Computed values

## cubic YP(100)/rhombohedral KLaTe2(11-20) interface, fit 2
r2SCAN+rVV10 with HSE06 band edges results
remark: this method failed a lab check: a barrier's change between two metals on one substrate
n-type Schottky barrier height: 1.02 eV
p-type Schottky barrier height: 0.941 eV

## Fm-3m ThGe(100) on Fm-3m TiC(100)
r2SCAN+rVV10 results
work of separation: 2.40 J/m2
shortest film–substrate distance: 2.06 Å
work function difference (ThGe minus TiC): -0.769 eV

## Ti on ZnS(110)
r²SCAN results
interface energy: -1.39 J/m2

## tetragonal Ni3P(100)/cubic TiN(100) interface, fit 2
r2SCAN+rVV10 results
work of separation: 2.61 J/m2
shortest film–substrate distance: 1.88 Å
work function difference (Ni3P minus TiN): 2.04 eV

## monolayer SnO on TiTe2
r2SCAN+rVV10 with HSE06 band edges results
remark: this method failed a lab check: a barrier's change between two contacts, against spectra
n-type Schottky barrier height: 2.61 eV
p-type Schottky barrier height: 1.38 eV

## orthorhombic Ca2SnO4(010)/monoclinic Ta2O5(100) interface
r2SCAN+rVV10 results
work of separation: 1.59 J/m2
shortest film–substrate distance: 1.97 Å
interface dipole: -3.17 eV

## Fm-3m MgO(100) on Pca21 PtGeSe(010)
r2SCAN+rVV10 with HSE06 band edges results
ΔEv (MgO relative to PtGeSe): -0.772 eV
ΔEc (MgO relative to PtGeSe): 5.02 eV

## Fm-3m Pt(100) on Fm-3m PbS(100), fit 3
r2SCAN+rVV10 with HSE06 band edges results
remark: this method failed a lab check: a barrier's change between two metals on one substrate
p-type Schottky barrier height: 0.506 eV

## Rh(001)/quartz-type SiO2(0001)
r2SCAN+rVV10 results
remark: this method failed a lab check: a work of adhesion's change between two substrates
work of separation: 0.380 J/m2
interfacial work of adhesion (bounded above by 2γ of the metal): 0.381 J/m2
wetting angle: 151 deg

## rhombohedral ordered Bi2Se1.5S1.5 [#160]
r2SCAN+D4 results
epitaxial strain on h-BN(0001) (best simple symmetry-preserving lattice match): 6.08 %

## cubic TiN(100)/hexagonal BaAgP(10-10) interface
r2SCAN+rVV10 with HSE06 band edges results
remark: this method failed a lab check: a barrier's change between two metals on one substrate
n-type Schottky barrier height: 0.279 eV
p-type Schottky barrier height: 0.456 eV

## δ-NbN(100)/cubic BaO(100) interface
r2SCAN+rVV10 with HSE06 band edges results
remark: this method failed a lab check: a barrier's change between two metals on one substrate
n-type Schottky barrier height: -0.000933 eV
p-type Schottky barrier height: 3.23 eV

## tetragonal Ba2ZrO4(001)/L-Mg2NF(001) interface
r2SCAN+rVV10 results
work of separation: 1.60 J/m2
shortest film–substrate distance: 2.01 Å
interface dipole: -1.69 eV

## tetragonal Zr3Si(110)/α-BiTaO4(010) interface
r2SCAN+rVV10 results
shortest film–substrate distance: 1.92 Å
interface dipole: 0.842 eV

## film of tetragonal ZnGa2Se4(100) on cubic ZnSe(100)
r2SCAN+rVV10 with HSE06 band edges results
ΔEv (ZnGa2Se4 relative to ZnSe): -0.112 eV
ΔEc (ZnGa2Se4 relative to ZnSe): -0.0255 eV

## Chevrel-phase Mo3Te4(01-12)/wurtz-stannite AgCd2GaS4(100) interface
r2SCAN+rVV10 results
shortest film–substrate distance: 2.63 Å
interface dipole: -0.0755 eV